crystal & space group & case & theory & remark & result \\
\hline
Pb$_{3}$O$_{4}$ & Pbam & +0.5% biaxial strain in the (001) plane & MACE-MPA-0+D3(BJ) (machine-learned potential) & - & strain energy E$_{s}$ 0.228 meV/atom; average in-plane stress (tensile positive) 0.419 GPa \\
VNb$_{2}$Ta$_{2}$N$_{5}$ & P$\bar{6}$m2 & -3% biaxial strain in the (0001) plane & PET-OMAD-S (machine-learned potential) & - & strain energy E$_{s}$ 41.45 meV/atom; average in-plane stress (tensile positive) -22.96 GPa \\
VTiN$_{2}$ & R$\bar{3}$m & +2.4% uniaxial strain along [11-20] & PET-OMAD-S (machine-learned potential) & - & strain energy E$_{s}$ 5.102 meV/atom; uniaxial normal stress (compression negative) 7.591 GPa \\
SnSrO$_{3}$ & Imma & +3.6% uniaxial strain along [010], other dimensions held & rigid-ion Morse (force field) & - & strain energy E$_{s}$ 12.74 meV/atom; uniaxial normal stress (compression negative) 8.028 GPa \\
Pd5Au2Cu & I4/mmm & +1.5% uniaxial strain along [100] & EAM (force field) & - & strain energy E$_{s}$ 1.154 meV/atom; uniaxial normal stress (compression negative) 1.593 GPa \\
Cr & Im$\bar{3}$m & +2.25% shear strain between [001] and [110] & ADP (force field) & - & strain energy E$_{s}$ 2.030 meV/atom; τ 2.474 GPa \\
Mn$_{4}$N & Pm$\bar{3}$m & +1.6% uniaxial strain along [111] & HSE06 & doubtful & strain energy E$_{s}$ 1.804 meV/atom; uniaxial normal stress (compression negative) 2.425 GPa \\
W$_{3}$Ta$_{5}$ & R32 & +1% uniaxial strain along [0001] & EAM (force field) & - & strain energy E$_{s}$ 0.936 meV/atom; uniaxial normal stress (compression negative) 1.728 GPa \\
HfWS$_{2}$Te$_{2}$ & P$\bar{3}$m1 & -1.5% biaxial strain in the (0001) plane, other dimensions held & r²SCAN+D3(BJ) & doubtful & strain energy E$_{s}$ 7.078 meV/atom \\
Nb3In & Pm-3n & +2% biaxial strain in the (001) plane, other dimensions held & PET-OMAD-S (machine-learned potential) & - & strain energy E$_{s}$ 13.83 meV/atom; average in-plane stress (tensile positive) 5.756 GPa \\
AlRh$_{2}$Ta & P4/mmm & -2% uniaxial strain along [110] & PET-MAD-S 1.6 (machine-learned potential) & - & strain energy E$_{s}$ 3.598 meV/atom; uniaxial normal stress (compression negative) -3.958 GPa \\
Al8N2P4SbAs & Fmm2 & +3% uniaxial strain along [001] & PET-OMat-S (machine-learned potential) & - & strain energy E$_{s}$ 3.613 meV/atom; uniaxial normal stress (compression negative) 1.991 GPa \\
Co$_{4}$Ir$_{3}$ & R3m & -2% uniaxial strain along [1-100] & PET-OMat-S (machine-learned potential) & - & strain energy E$_{s}$ 6.184 meV/atom; uniaxial normal stress (compression negative) -7.951 GPa \\
MoMgN$_{2}$ & P6$_{3}$/mmc & +4.5% shear strain between [11-20] and [0001] & AM05 & - & strain energy E$_{s}$ 10.71 meV/atom; τ 7.950 GPa \\
CdHg3S4 & R3m & -1.2% uniaxial strain along [11-20] & Stillinger-Weber (force field) & - & strain energy E$_{s}$ 0.885 meV/atom; uniaxial normal stress (compression negative) -0.948 GPa \\
α-cristobalite GeO2 & P41212 & +1% uniaxial strain along [100] & PET-OMAD-S (machine-learned potential) & - & strain energy E$_{s}$ 0.168 meV/atom; uniaxial normal stress (compression negative) 0.380 GPa \\
Ba2FeTaO6 & P4/mmm & -1.6% biaxial strain in the (001) plane & PET-OMat-S (machine-learned potential) & not the ground state & strain energy E$_{s}$ 7.084 meV/atom; average in-plane stress (tensile positive) -5.263 GPa \\
AgNiTi$_{4}$ & P4/mmm & -2% biaxial strain in the (110) plane & EAM (force field) & - & strain energy E$_{s}$ 6.156 meV/atom; average in-plane stress (tensile positive) -3.145 GPa \\
RhAs & Pnma & +1.6% uniaxial strain along [001] & PET-OMAD-S (machine-learned potential) & - & strain energy E$_{s}$ 1.697 meV/atom; uniaxial normal stress (compression negative) 2.237 GPa \\
InSe & - & freestanding sheet, +1.6% uniaxial strain along a shortest lattice vector & PET-OMAD-S+D3(BJ) (machine-learned potential) & - & strain energy E$_{s}$ 1.164 meV/atom; σ$_{2D}$ (uniaxial, tensile positive) 0.697 N/m \\
K2NiF4-type TiSr$_{2}$O$_{4}$ & - & +3% uniaxial strain along [110] & rigid-ion Morse (force field) & - & strain energy E$_{s}$ 6.705 meV/atom; uniaxial normal stress (compression negative) 5.015 GPa \\
GaCuBeSe$_{3}$ & Cc & +1% biaxial strain in the (001) plane & MACE-MPA-0 (machine-learned potential) & - & strain energy E$_{s}$ 1.720 meV/atom; average in-plane stress (tensile positive) 1.295 GPa \\
YMn3Ga9 & C2/m & +1.5% uniaxial strain along [001] & PET-OMat-S (machine-learned potential) & - & strain energy E$_{s}$ 1.090 meV/atom; uniaxial normal stress (compression negative) 1.503 GPa \\
TaLuSe$_{4}$ & P2/c & +1.8% shear strain between [001] and [010] & PET-OMat-S (machine-learned potential) & - & strain energy E$_{s}$ 0.484 meV/atom; τ 0.360 GPa \\